{"compound": "β-Ga₂O₃:Nb (C2/m, [Nb] = 6.3×10²⁰ cm⁻³, on 1.67% of Ga sites)", "system": "periodic array of neutral dopants, site beside 6 O, at the undoped r2SCAN lattice, site symmetry m", "method": "r2SCAN meta-GGA", "remark": "not checked against measurements", "mean linear lattice strain if the cell were freed [%]": 0.265, "lattice strain along a if the cell were freed [%]": 0.231, "lattice strain along b if the cell were freed [%]": 0.341, "lattice strain normal to a and b if the cell were freed [%]": 0.224, "linear lattice strain per dopant density [Å³]": 4.18, "computed change in the band gap from the dopants' lattice strain alone [eV]": -0.063}
{"compound": "amorphous ternary oxide containing indium and zinc in a mole ratio of 1 to 5", "system": "Zn atom (with a share of the trapped electrons; neighbours O at 1.90, 2.10 and 2.14 Å; nearest metal Zn at 2.44 Å; 2.01 Å from the defect) at an O vacancy (charge 0; the missing O was bonded to 1 In and 3 Zn; nearest metals Zn at 1.5 Å, Zn at 2.0 Å, Zn at 2.4 Å, In at 2.5 Å and Zn at 3.1 Å)", "method": "r2SCAN meta-GGA", "remark": "such values missed their lab check; a learned potential made the glass", "quadrupole coupling C_Q of ⁶⁷Zn [MHz]": -22.0, "field-gradient asymmetry η": 0.51}
{"compound": "m-ZrO₂", "system": "complex formed by Zr-site Ta and Zr-site Al, charge -1, spin 1/2, about C1 symmetry, nucleus: O with 1 Ta at 2.02 Å and 2 Zr at 2.12 to 2.14 Å, 2.02 Å from the atom with the most spin", "method": "HSE06 hybrid DFT", "principal ¹⁷O hyperfine value (smallest in size) [MHz]": -2.12, "principal ¹⁷O hyperfine value (middle in size) [MHz]": 5.03, "principal ¹⁷O hyperfine value (largest in size) [MHz]": 6.83, "core-polarization part of the isotropic ¹⁷O hyperfine coupling [MHz]": 0.29}
{"compound": "(101)-oriented alpha-cristobalite SiO₂ with 4.9 Q3 Si-OH surface sites per nm²", "system": "band of the O-H stretch of weakly hydrogen-bonded OH bonded to Si and Zn (one mode per cell) at the reacting site before the step Zn-O-H* + HfCl4 → Zn-O-HfCl3* + HCl (earlier: ZnMe2 binds at O-H and loses Me as CH4, then H2O replaces the grafted group's Me with OH, releasing CH4), 1.6 nm² cell", "method": "rev-vdW-DF2", "remark": "not checked against measurements", "infrared intensity (per cell, field normal to the surface) [km/mol]": 0.3}
{"compound": "bare Cu(111)", "system": "band of the C-C stretch of CH bonded to two C (mixed with the C-C stretch of CH bonded to two C and Cu; bend of CH bonded to two C and Cu; one mode per cell) at the reacting site after the step RuCp2 → Ru(C5H5)* + C5H5*, 0.9 nm² cell", "method": "DFT (PBEsol)", "remark": "such values missed their lab check in r2SCAN+rVV10; the product may have lower forms", "harmonic wavenumber [cm-1]": 1321}
{"compound": "InGaZnO₄", "space_group": "P2/m", "system": "complex formed by Zn-site Li and Zn-site Li, Ga and Zn ordered in rows, charge -1, spin 1/2, about Cs symmetry, nucleus: In with 6 O at 2.14 to 2.26 Å, 3.06 Å from the atom with the most spin", "method": "r2SCAN on HSE06 geometries", "remark": "the isotropic part lacks core polarization", "isotropic ¹¹⁵In hyperfine coupling a [MHz]": -14.7, "axial ¹¹⁵In hyperfine coupling b (A∥ = a + 2b) [MHz]": -0.58}
{"compound": "gaseous FeCp", "system": "name: (cyclopentadienyl)iron", "method": "binary-encounter-Bethe (BEB) theory on G0W0 levels//ωB97X-D3(BJ)", "remark": "not checked against measurements; a ground state's spin is unsure", "total electron-impact ionization cross section at 8 eV [Å²]": 0.279, "total electron-impact ionization cross section at 10 eV [Å²]": 1.11, "total electron-impact ionization cross section at 12 eV [Å²]": 2.13, "total electron-impact ionization cross section at 15 eV [Å²]": 3.82, "total electron-impact ionization cross section at 20 eV [Å²]": 6.87, "total electron-impact ionization cross section at 30 eV [Å²]": 11.3}
{"compound": "Ni(CH₃CH(CH₃)NCHCHNC(CH₃)CH₃) adsorbed at the (101̄1) face of Ni₂Al₃ with Al termination", "method": "r2SCAN+rVV10//rev-vdW-DF2", "remark": "the same calculation in rev-vdW-DF2 missed its lab check", "formation energy (against Ni(s), CH4(g), NH3(g) and H2(g)) [eV]": 6.19}